First-principles data

compound	space group	theory	remark	result	experiment
magnesium niobium oxide (Mg6NbO8)	No. 51	HSE06	-	calculated electronic band gap 1.66 eV	-
Cd2AsI	No. 156	r2SCAN+rVV10	-	atomic volume 33.0 Å³ per atom	-
(100)-oriented BaPbTiNbO6 surface	No. 216	r2SCAN	-	specific surface energy 1.00 J m-2	-
CsCl-type LiHg	-	r2SCAN+rVV10	-	bulk modulus K 40 GPa	-
Ti6Sb2O	No. 164	PBEsol	-	net magnetization 0.00 μB/atom	-
Rb2MoO4	C2/m	r2SCAN	-	maximum zone-center phonon frequency without the nonanalytic correction 906 cm⁻¹; wavenumber of the most intense Raman band in the 120–400 cm⁻¹ region 316 cm⁻¹; Raman efficiency of the most intense line between 120 and 400 cm⁻¹ 57.2 10⁻⁹ per cm and steradian; Raman area ratio A_peak/A_total (strongest peak within 120–400 cm⁻¹ over full spectrum) 20 %; total Raman scattering efficiency in the 120–400 cm⁻¹ range (excluding LO modes) 130.1 10⁻⁹ per cm and steradian	-
La-Bi compound La2Bi	No. 139	r2SCAN+rVV10	the magnetic order is undecided	net magnetization 0.32 μB/atom	-
pyrophanite (MnTiO3)	-	r2SCAN+U	-	heat of formation -2.84 eV/atom	formation enthalpy -1358.5 kJ/mol (298 K)